C11H13CuNO6 (P21, No. 4) by r²SCAN+rVV10 -> electric field gradient Vzz at N -6.04 ×10²¹ V/m², N quadrupolar asymmetry parameter ηQ 0.62, magnitude of the N quadrupole coupling constant 2.98 MHz, highest nuclear quadrupole resonance frequency of nitrogen 2.70 MHz, electric field gradient Vzz at Cu -12.7 ×10²¹ V/m², Cu quadrupolar asymmetry parameter ηQ 0.18
LuIrSn (P-62m, No. 189) by r2SCAN meta-GGA -> lightness (L*) 70, CIELAB a* -1, CIELAB b* (+ yellow, − blue) -9, CIELAB chroma 9
NaInAs2O7 (C2/c, No. 15) by HSE06 hybrid DFT -> calculated Eg 4.6 eV
EuCrGeO5 (Pbam, No. 55) by r²SCAN+U -> ρ 6.50 g/cm^3
AuCu3-type LuPd3 by r2SCAN meta-GGA -> incompressibility 149 GPa
KSn (I41/acd, No. 142) by r²SCAN shifted to the HSE06 gap -> refractive index at 589 nm (E ⊥ c) 4.73, index of refraction along c at a wavelength of 589 nm 4.85
Na5Ca2Al(PO4)4 (Cc, No. 9) by r²SCAN + SOC -> magnitude of the valence-band spin splitting 0.00 meV, conduction band spin-splitting energy 0.00 meV
C14H18Ag2Br4N2 (P21/c, No. 14) by r²SCAN+rVV10 -> electron effective mass 7.40 m_e
K2MoAs2O9 (P21/c) by r2SCAN meta-GGA -> stiffness coefficient c11 59.6 GPa, stiffness coefficient c12 11.5 GPa, stiffness coefficient c13 34.8 GPa, stiffness coefficient c22 52.5 GPa, stiffness coefficient c23 20.4 GPa, stiffness coefficient c33 127 GPa
Zr3CoIr2Al3 (P-62m) by r2SCAN meta-GGA -> ρλ product along the least favorable axis 32.2 ×10⁻¹⁶ Ω m²
Ba2Mg6Au3 (P-62m, No. 189) by r2SCAN meta-GGA -> enthalpy of formation -0.4 eV/atom
Mn2Sn (P63/mmc, No. 194) by r2SCAN meta-GGA -> ρλ product along the least favorable axis 23.9 ×10⁻¹⁶ Ω m²